First-principles data

r²SCAN+rVV10 gives the band of the rock of OH2 bonded to La (mixed with the wag of OH2 bonded to La; one mode per cell) at the reacting site before the step La-O-H* + HfCl4 → La-O-HfCl3* + HCl (earlier: LaCp3 binds at O-H and loses Cp as CpH, then H2O replaces the grafted group's Cp with OH, releasing CpH (twice)) on low-cristobalite SiO2(101) (single-silanol coverage: 4.9 nm⁻²) (computational cell 1.6 nm² in area) (remark: such values missed their lab check in r2SCAN+rVV10; other bonds also changed, which the equation doesn't show; less sure, as it couples to atoms that were held) a harmonic frequency of 597 1/cm and a harmonic band position after H → D exchange of 435 1/cm.